## orthorhombic HfO₂ (Pca2₁, no. 29), Hf-site Mg adjacent to Hf-site Ti (MgHf–TiHf)
HSE06 results
metastable trap level Et − Ev (-/2-): 1.09 eV
metastable trap depth Ec − Et (-/2-): 5.00 eV

## alpha-Al₂O₃, Al-site Ge adjacent to Al-site Ge (GeAl–GeAl)
r²SCAN results
remark: some electrons of Ge_Al–Ge_Al(-4) may be the host's own
metastable trap level Et − Ev (3-/4-): 7.13 eV

## monoclinic HfZrO₄ (Pc, no. 7), Hf-site Al adjacent to Hf-site Y (AlHf–YHf), chemically ordered alloy
HSE06 results
metastable trap level Et − Ev (-/2-): 1.29 eV
metastable trap depth Ec − Et (-/2-): 4.30 eV

## m-ZrO₂, Zr-site Ge adjacent to Zr-site Si (GeZr–SiZr)
r²SCAN results
metastable acceptor ionization energy (0/-): 3.31 eV
metastable trap level Et − Ev (-/2-): 2.69 eV